Simulation summary

A (100) slab of VO2(B) [C2/m, no. 12] was studied in DFT-r2SCAN, where its surface energy γ equals 0.82 J m-2. A (201) slab of BiSeCl [Pnma, no. 62] was studied in DFT-r2SCAN, where its surface energy γ equals 0.14 J m-2. Within DFT-r2SCAN, the (0001) surface of ErPt3Ga2 [P63/mmc] (another cut) is found to have a surface energy γ of 1.62 J m-2. A (0001) slab of RbNi2GeO3(AsO4) [R-3, no. 148] was studied in r2SCAN+U+rVV10, where its surface energy γ equals 0.22 J m-2. The (001) surface of Hg8Cd7PdO16 [P-1] was studied in DFT-r2SCAN, where its surface energy γ equals 0.50 J m-2. Within DFT-r2SCAN, a (101) slab of Pb2IrO6 [P42/mnm, no. 136] is found to have a surface energy γ of 0.55 J m-2. The (010) surface of Os4GeSi5 [P21212] was studied in DFT-r2SCAN (remark: may be polar), where its surface energy γ equals 2.29 J m-2. Within DFT-r2SCAN, the (221) surface of Co3Ni [Pm-3m] is found to have a surface energy γ of 2.58 J m-2.